* amorphous mixed oxide of indium, gallium and zinc in the atomic proportions 2:1:2, O atom (bonded to 2 In and 1 Ga; 3.07 Å from the defect) at an O vacancy with one H 3.5 Å away (charge -1; as H on metal; the missing O was bonded to 2 In and 1 Zn; the metals nearest to the vacant site are In at 1.6 Å, Zn at 1.7 Å, Zn at 1.8 Å, In at 3.6 Å and Zn at 4.0 Å): r2SCAN meta-GGA (remark: such values missed their lab check; a learned potential made the glass; metals trap two of the electrons, and in HSE06 such forms are almost never as stable as charge +1) quadrupole coupling C_Q of ¹⁷O 3.62 MHz, field-gradient asymmetry η 0.85
* (001)Si/Si4O5N2 structure, Si atom (bonded to 1 H at 1.58 Å and 3 Si at 2.37 to 2.39 Å; bonded to the added H; 2.3 Å into the Si from the interface) at interstitial H (charge +1; 1.3 Å into the Si from the interface) in a stack: HSE06 hybrid DFT (remark: one small model of the interface) intrinsic-atomic-orbital (IAO) charge of Si (ground state) 0.16 e
* hydroxylated m-HfO2(001), 7.6 OH nm⁻² in bridging sites, recoil ejection of H from the surface, kick along the outward normal to the H atom, which has 1 H-O bond to the surface and is outermost, 1.06 nm² cell at 0 K: r2SCAN molecular dynamics (remark: not checked against measurements) outward kinetic energy left to the H once it has escaped (estimated after a recoil of 6.641 eV) 0.48 eV, outward kinetic energy left to the H once it has escaped (estimated after a recoil of 7.462 eV) 1.61 eV
* amorphous mixed oxide of indium, gallium and zinc in the atomic proportions 1:4:1, O atom (bonded to 1 In, 2 Ga and 1 Zn at 1.92 to 2.28 Å), defect-free, quenched sample 7: r2SCAN with semicore states (remark: such values missed their lab check; a learned potential made the glass; the sign means little, as η is near 1) quadrupole coupling C_Q of ¹⁷O -2.27 MHz
* O vacancy holding one H in amorphous In-Y oxide (In:Y = 5:1), mean over sites, Fermi level at the conduction band minimum, against ½O2 and ½H2: HISS (remark: a learned potential made the glass; not checked against measurements; some of its traps are shallow in r2SCAN, and may ionise in a larger cell) formation energy (charge -1) 4.84 eV
* SiO2(101) surface in the α-cristobalite phase with a silanol number of 4.9 OH/nm² (single silanols), etch step (*O)3Si(NH2) + HF(g) + H2O(g) → (*O)3SiF + H2O(g) + NH3(g) (HF replacing NH2, with H2O as the proton's relay), 1.63 nm² cell: r2SCAN+rVV10 (remark: not checked against measurements; a proton is already shared or passed in the adsorbed state; other bonds change too) co-adsorption energy of both molecules before reaction (negative if bound) -1.65 eV
* gaseous InBr3(CO), name: tribromo(carbonyl)indium: G0W0@ωB97X-D3(BJ)//ωB97X-D3(BJ) binding energy of occupied level 1 (counted from the highest, with levels of like energy grouped) 10.7 eV
* regular Si-Si bond near the interface of SiO2 on Si(001) under 1.5% biaxial compression, 1.6 Å into the Si from interface 1, at a site bonded to 1 O + 3 Si: HSE06 hybrid DFT (remark: one site in one model) shortest distance across the site, Si-Si (charge state 0) 2.33 Å
* amorphous Ga-Zn oxide (Ga:Zn = 1:2), O atom (bonded to 1 Ga and 2 Zn at 1.82 to 1.93 Å), defect-free, quenched sample 7: r2SCAN with semicore states (remark: such values missed their lab check; a learned potential made the glass) quadrupole coupling C_Q of ¹⁷O 5.05 MHz
* amorphous In-Ga mixed oxide with a molar In-to-Ga ratio of 1:1, Ga atom (bonded to 5 O at 1.87 to 2.01 Å), defect-free, quenched sample 5: LAK on r2SCAN geometries (remark: such values missed their lab check; a learned potential made the glass) quadrupole coupling C_Q of ⁷¹Ga -11.5 MHz
* gaseous Rh(NH2)4F2: r2SCAN-D4//ωB97X-D3(BJ) (remark: spin-contaminated) energy of the quartet relative to the doublet 23.2 kJ/mol
* the reaction SiH3N(CH3)2* → SiH2N(CH3)2* + H* on Ni-terminated δ-Ni2Si(100) (axes b < a < c) precovered with 5.7 Cl per nm², 1.05 nm² cell: harmonic transition-state theory on rev-vdW-DF2 (remark: this method missed its lab check on clean surfaces' barriers; the layer rearranges into a higher form than its reference, and a lower one may exist; may be too fast, as any rise to the separated fragments isn't counted) log10 of the reaction probability per collision from the gas (300 °C, if the layer doesn't block it) 0.0
* excess chlorine atom in a-W64B20N16, in one cell, at the highest saddle of the easiest endless path, with nearby atoms W 2.22, W 2.27, W 2.28, W 2.42, W 2.62 Å away: r2SCAN meta-GGA (remark: a learned potential made the glass; no mode is imaginary here, as the unstable one also moves the host) vibrational frequency of Cl in the fixed host (lowest of three modes) 281 cm⁻¹, vibrational frequency of Cl in the fixed host (middle of three modes) 354 cm⁻¹, vibrational frequency of Cl in the fixed host (highest of three modes) 513 cm⁻¹
* beta-Si3N4 (0001) (clean surface), C atom (bonded to 2 H and C, and to Si of the surface) of intact adsorbed GaEt3, coverage 0.67 per nm²: r2SCAN on r2SCAN+rVV10 geometries (remark: the surface is metastable, as it has a lower form; partly dissociated, with a bond stretched by over 18%; at best metastable, as a reacted form is lower) Bader charge of C (ground state) -0.71 e, Bader charge of C (with the core hole, counting its charge) -1.42 e, adsorbate's gain of Bader electrons with the core hole (which overstates the charge transfer) 0.25
* hexagonal Hf (hafnium metal) in P6_3/mmc, substitutional Re atom (Re(Hf)): PBEsol on r2SCAN geometries (remark: not checked against measurements) solution energy (against bulk Re) 0.87 eV
* tetragonal SrTiO3 in I4/mcm, Os on Ti's site, net spin 3 μB at charge +1 and 2 μB at charge 0: HISS + one-dimensional multiphonon theory with HSE06 coupling (remark: depends on the cell's size; may include a distortion of the host itself; other routes probably dominate; such values missed their lab check badly, and real capture can be far faster) direct multiphonon capture cross-section at 300 K (hole capture at charge 0) 3e-24 cm²
* clean (110) surface of In0.5Ga0.5As, surface As atom (bonded to In, and to 2 O of the adsorbate; 0.5 Å above the adsorbate-free surface's top heavy atom) beside reacted O3 (split into O2 (on As and Ga) and O (on As and Ga)), coverage 0.69 per nm²: HSE06 ΔSCF on r2SCAN+rVV10 geometries (remark: its lab check passed, but had no case like this; the alloy is an ordered stand-in; its calibration, in a metal, may not carry over; other products may be lower) core-level As 3d5/2 binding energy (from the vacuum level of the adsorbate-free surface, calibrated to one measured line) 47.53 eV
* zinc-blende gallium monoarsenide, Cl atom occupying an As lattice site (Cl(As)), net spin 1 μB at charge +1 and 0 μB at charge 0: HISS (remark: one charge is never the lowest (negative U); this method missed its lab check) transition level above valence band (+1/0) 1.23 eV, transition level below conduction band (+1/0) 0.49 eV
* Al(CH3)3I* → Al(CH3)2I* + CH3* on Mo(111): RPBE//rev-vdW-DF2 (remark: only an estimate, as no saddle converged; further bonds break past the saddle) activation barrier from the adsorbed reactant 0.10 eV
* solid Ti(C9H19O4Si2)2(OSiMe3)2 (C9H19O4Si2 has SMILES C[Si](C)(C)OC(=O)C=C([O-])O[Si](C)(C)C), molecular crystal, space group C2/c, 2 formula units per primitive cell, hypothetical packing copied from the Zr analogue: r2SCAN+rVV10//rev-vdW-DF2 (remark: the same calculation in rev-vdW-DF2 missed its lab check on differences between like compounds) static sublimation energy (no vibrations) 135.1 kJ/mol, sublimation enthalpy at 298 K 131.0 kJ/mol
* W(NtBu)2(NMe2)2 adsorbed on W(110), with half a layer of O in threefold hollows (2×1), coverage 0.59 per nm², intact: vdW-DF2 (remark: not checked against measurements) adsorption energy (negative if bound) -1.03 eV
* amorphous InGaZnO4, In atom (bonded to 5 O; 3.58 Å from the defect) at an O vacancy holding one H (charge -1; as H on metal; the missing O was bonded to 3 In and 1 Zn; nearest metals In at 1.7 Å, Zn at 1.7 Å, In at 2.1 Å, In at 2.5 Å and Ga at 3.6 Å): r2SCAN meta-GGA (remark: such values missed their lab check, which had only other elements; a learned potential made the glass; it may ionize in a larger cell; metals trap two of the electrons, and in HSE06 such forms are almost never as stable as charge +1) quadrupole coupling C_Q of ¹¹⁵In 221 MHz, field-gradient asymmetry η 0.47
* amorphous mixed oxide of indium, gallium and zinc in the atomic proportions 2:1:3, O atom (neighbours Zn at 1.96 Å (which has 3 O), Zn at 2.01 Å (4 O), In at 2.21 Å (5 O), In at 2.23 Å (5 O); 3.14 Å from the defect) at an O vacancy with one H 3.5 Å away (charge 0; as H on metal; the missing O was bonded to 1 Ga and 3 Zn; the metals nearest to the vacant site are Zn at 1.6 Å, Zn at 2.0 Å, Zn at 2.0 Å, Zn at 2.2 Å and Zn at 3.2 Å): HSE06 on r2SCAN geometries (remark: not checked against measurements; a learned potential made the glass; this form is never the stable one in HSE06) isotropic ¹⁷O hyperfine coupling -47.1 MHz, principal ¹⁷O hyperfine value (smallest in size) -37.6 MHz, principal ¹⁷O hyperfine value (middle in size) -37.6 MHz, principal ¹⁷O hyperfine value (largest in size) -66.0 MHz
* 4H-carborundum in P6_3mc, B-F pair (B(Si)–F(C)), 4H polytype, charge +1, spin 1/2, on the hexagonal site of Si and the quasi-cubic site of C, about C1 symmetry, nucleus: Si with 4 C at 1.88 to 1.89 Å, 2.89 Å from the atom with the most spin: PBEsol on HSE06 geometries (remark: this charge is never the stable one; the isotropic part lacks core polarization) isotropic ²⁹Si hyperfine coupling a -27.2 MHz, axial ²⁹Si hyperfine coupling b (A∥ = a + 2b) -1.26 MHz